Within PET-OMAD-S (machine-learned potential), Rh2GeSb in Pmc21 is found to have an E_f of -0.53 eV atom⁻¹.